First-principles data

Compound; Symmetry; System; Functional; Remark; Result
amorphous multicomponent oxide with In, Ga and Zn cations in a mole ratio of 1:3:2; -; "In atom (neighbours O at 2.00, 2.05, 2.06 and 2.07 Å; nearest metal Zn at 2.79 Å; 4.63 Å from the defect) at an O vacancy (charge +1; the missing O was bonded to 2 In and 2 Zn; nearest metals In at 2.0 Å, Zn at 2.1 Å, Zn at 2.3 Å, In at 2.8 Å and Zn at 3.2 Å)"; HSE06 on r2SCAN geometries; "not checked against measurements; a learned potential made the glass; this method's Ga and In couplings were 30 to 70% too small in two measured radicals; the isotropic part lacks core polarization; this form is never the stable one in HSE06"; "isotropic ¹¹⁵In hyperfine coupling 40.6 MHz; principal ¹¹⁵In hyperfine value (smallest in size) 39.1 MHz; principal ¹¹⁵In hyperfine value (middle in size) 39.4 MHz; principal ¹¹⁵In hyperfine value (largest in size) 43.2 MHz"
adsorbed H2O + adsorbed I → adsorbed HI + adsorbed OH on Si-terminated TaSi2(10-12); -; -; optB88-vdW//rev-vdW-DF2; "not checked against measurements; the surface itself rearranges"; reaction energy (each species adsorbed separately) 0.57 eV
gas-phase reaction MoOCl4 + HOSiH2OSiH2OH → MoO(OSiH2OSiH2OH)Cl3 + HCl; -; "second reactant: a molecular model of a pair of neighbouring silanols; surface modeled: silica"; ωB97X-D3(BJ); -; "Mo-Cl distance (reacting bond in the first reactant) 2.27 Å; Mo-Cl Mayer bond order (reacting bond in the first reactant) 1.09; Hirshfeld charge on the Mo in the first reactant 0.82 e; H-O distance (reacting bond in the second reactant) 0.97 Å; H-O Mayer bond order (reacting bond in the second reactant) 0.93"
the reaction Ru(dmpd)* → Ru(CH3C(CH)CHC(CH2)CH3)* + H* on Ru(10-15); -; dmpd: 2,4-dimethylpentadienyl; harmonic transition-state theory on r2SCAN+rVV10//rev-vdW-DF2; the same calculation in rev-vdW-DF2 missed its lab check on barriers; "log10 of the forward rate constant in s⁻¹ (200 °C) 5.1; log10 of the forward rate constant in s⁻¹ (300 °C) 6.5; log10 of the forward rate constant in s⁻¹ (400 °C) 7.5; log10 of the backward rate constant in s⁻¹ (300 °C, per site at unit coverages) 0.2"
amorphous In-Ga-Zn oxide (In:Ga:Zn = 2:3:1); -; "Zn atom (bonded to 5 O; 3.56 Å from the defect) at an O vacancy (charge +2; the missing O was bonded to 1 In, 2 Ga and 1 Zn; nearest metals Ga at 1.9 Å, Ga at 2.2 Å, Zn at 2.3 Å, In at 2.7 Å and Ga at 3.0 Å)"; LAK on r2SCAN geometries; "such values missed their lab check; a learned potential made the glass"; quadrupole coupling C_Q of ⁶⁷Zn 26.0 MHz
amorphous Si3N4 with 4.3 NH2 and 4.3 NH per nm²; -; "reaction N-H* + MoO2Cl2 → N-MoO2Cl* + HCl at a full inhibitor layer of 1,2-ethanedithiol (bound by ethanedithiol + NH2* → C2H5S2* + NH3; 3.4 per nm²), less one molecule per cell,, 1.16 nm² cell"; ωB97M-V//r2SCAN+rVV10; "not checked against measurements; an unconfirmed saddle; its edge-sharing tetrahedra may be unusually reactive; one patch of a glass that a learned potential made; the reference layer relaxed to a lower form; the slab has a lower form"; "transition-state energy (relative to the separated reactants) 0.01 eV; activation barrier (from the adsorbed state) 0.97 eV"
IrAl (CsCl prototype), Σ5 (310)[001] symmetric tilt GB, S on Ir site; -; most stable site, one solute atom per 0.85 nm²; r2SCAN; -; "shortest S-Ir distance from the solute 2.36 Å; shortest S-Al distance from the solute 2.53 Å; Bader charge of the S solute -0.83 e; Voronoi volume of the S solute 16.2 Å³"
reaction cyclo[C(CH2CH3)(Si)CHCHCHCH]* → (EtCp)* + Si* on Ni/Si-terminated NiSi(111); -; -; r2SCAN+rVV10//rev-vdW-DF2; not checked against measurements; reaction energy (each species adsorbed separately) -0.91 eV
aqueous conversion of [SiO(C2H5O2)(OH)2]⁻ (tetrahedral, singlet, ligand bound by 1 alcohol O, protonated at alcohol O) to [Si(C2H4O2)(OH)3]⁻ (trigonal bipyramidal, singlet, ligand bound by 2 alcohol O); -; "balanced by liquid water; ligand, in any protonation state: ethylene glycol"; LC-ωPBE-D3(BJ)/SMD//B3LYP-D4 with no outer waters; not checked against measurements; standard Gibbs energy change at 25 °C -2.1 kJ/mol
gaseous Ti(CF3)(OMe)3; -; name: trimethoxo(trifluoromethyl)titanium; ωB97M-V without VV10//ωB97X-D3(BJ); not checked against measurements; mean static electronic polarizability 16.2 Å³
aqueous reaction HF + H15FSi10 (SMILES F[Si]12[SiH2][SiH]3[SiH2][SiH]([SiH2][SiH]([SiH2]3)[SiH2]1)[SiH2]2) → H16F2Si10 (SMILES F[Si]1(F)[SiH2][SiH]2[SiH2][SiH]([SiH3])[SiH2][SiH]([SiH2]2)[SiH2]1); -; undissociated molecules at 1 mol/L in pure water, no explicit solvent; PBE0-D3(BJ)/SMD//B3LYP-D4; "checked against only a few measurements; the continuum hydrates HF too weakly"; Gibbs energy of reaction at 25 °C -65.6 kJ/mol
the gas-phase reaction Si(CH3)2(N(CH3)2)2 + SiH3NHSiH3 → Si(CH3)2(N(CH3)2)(N(SiH3)2) + HN(CH3)2; -; "second reactant: a molecular model of an imide bridge; surface modeled: silicon nitride"; PW6B95-D3(BJ)//ωB97X-D3(BJ); not checked against measurements; activation enthalpy at 298 K (from separated reactants, singlet path) 95.2 kJ/mol
bare (0001) surface of α-Al2O3; -; ordered monolayer of the phosphonic acid C12H24F3O3P (R-PO(OH)2 → RPO3H* + H*, R = 12,12,12-trifluorododecyl, H* on a surface anion), 2.56 molecules per nm², 1 per cell; rev-vdW-DF2; "this kind of calculation missed its lab check; such tilts were far too large; protons moved, so the layer isn't quite the equation's product; includes a rearrangement of the surface"; tilt of the tails from the surface normal 62 degrees
wurtzite-type AlN with zinc substituted on 16.7% and hafnium on 16.7% of the cation sites; -; (0001) film at +1% biaxial strain, one quasi-random Al32Zn8Hf8N48 cell; PBEsol; not checked against measurements; longitudinal sound speed along c at open circuit 7.15 km/s
polar orthorhombic (Pca21) ZrO2 with Ba on 3.12% of the cation sites and compensating vacancies on 1.56% of the O sites; -; (001) film at -1% biaxial strain, one quasi-random Zr31BaO63 cell, single domain, axis 1 the long one and 3 along the polarization as counted from fluorite; r2SCAN; not checked against measurements; "elastic constant C44 85 GPa; elastic constant C55 84 GPa; elastic constant C66 118 GPa"
aluminium nitride (AlN); -; interstitial H atom (H_i), net spin 0 μB at charge +1 and 1 μB at charge 0, in a metastable form at charge 0; HISS; "one charge is never the lowest (negative U); such barriers missed their lab check, and real ones can be far lower"; classical capture barrier from the configuration-coordinate curves (hole capture at charge 0) 2.47 eV
V_C near the 4H-SiC/SiO2 interface, SiO2 on both polar faces; -; 3.8 Å into the 4H-SiC from interface 1, the Si face, (0001), of 4H-SiC against SiO2, at a site bonded to 4 Si; HISS; "one site in one model; the same calculation in HSE06 missed its lab check"; "effective correlation energy U (charge +1) 0.23 eV; effective correlation energy U (charge 0) 1.07 eV; effective correlation energy U (charge -1) 0.00 eV"
SiBr2I adsorbed on Si-terminated HfSi(210) (axes b < c < a); -; -; rev-vdW-DF2; -; "net Bader charge on the adsorbate -0.77 e; work function change on adsorption (one adsorbate per 1.07 nm²) 0.47 eV; highest harmonic wavenumber of the adsorbate 388 cm-1"
wolfram (W); #229; Cu impurity; optB86b-vdW on r2SCAN geometries; the same calculation in r2SCAN missed its lab check on differences between solutes; equilibrium activation energy of diffusion by vacancies, from its most stable site 4.85 eV
(-111) face of bare monoclinic HfO2; -; ordered monolayer of the phosphonic acid C12H11O3P (R-PO(OH)2 → RPO3H* + H*, R = biphenyl-4-yl, H* on a surface anion), 2.29 molecules per nm², 1 per cell; BEEF-vdW on rev-vdW-DF2 geometries; not checked against measurements; reaction energy per molecule (from the uncoated surface and the gas, negative if favourable) -3.41 eV
F on O's site in amorphous InGaZnO4 of low density (5.24 g/cm³); -; at an O site originally bonded to Ga at 1.84 Å, Ga at 1.84 Å, Zn at 2.04 Å; DD-PBE0; "a learned potential made the glass; not checked against measurements; one site in one model"; "reaction energy of filling the O vacancy (negative if favourable) (from ½F2, charge 0 when empty and +1 when filled, Fermi level at the conduction band minimum) -3.30 eV; reaction energy of filling the O vacancy (negative if favourable) (from ½F2, charge +2 when empty and +1 when filled, Fermi level at the conduction band minimum) -5.21 eV"
isolated Ir adatom at an Ni-alloyed B-type step edge on Ir(111) (Ni in alternate edge sites); -; -; PBEsol; "the same calculation in r2SCAN+rVV10 missed its lab check on barriers; the adatom is metastable, as it's lower once it enters or rearranges the surface; the added element's arrangement is assumed"; "hopping barrier on the upper terrace 0.412 eV; hopping barrier along the step's foot 0.913 eV; barrier for descending the step by a hop, from its upper edge 0.985 eV; Ehrlich-Schwoebel barrier by a hop (descent saddle less terrace saddle) 0.280 eV; barrier for descending the step by exchange, from its upper edge 0.416 eV; Ehrlich-Schwoebel barrier by exchange (descent saddle less terrace saddle) -0.289 eV"
bare anatase TiO2(101); -; "surface Ti atom (bonded to 5 O, and to Cl of the adsorbate; 0.8 Å below the adsorbate-free surface's top heavy atom) beside the adsorbed product of the step MoO2Cl2 → MoO2Cl* + Cl*, coverage 0.86 per nm²"; r2SCAN ΔSCF on r2SCAN+rVV10 geometries; "its lab check passed, but had no case like this; its calibration, in a metal, may not carry over; the product may have lower forms; less sure for a transition metal in a compound"; core-level Ti 2p3/2 binding energy (from the vacuum level of the adsorbate-free surface, calibrated to one measured line) 463.21 eV
aqueous half-reaction [SnF(OH)3(H2O)2] + 2 e⁻ ⇌ [SnF(OH)3]²⁻ + 2 H2O; -; -; ωB97M-V/C-PCM//B3LYP-D4 with no outer waters and a literature proton hydration energy; the same calculation in ωB97M-V/SMD missed its lab check; standard reduction potential vs SHE -0.59 V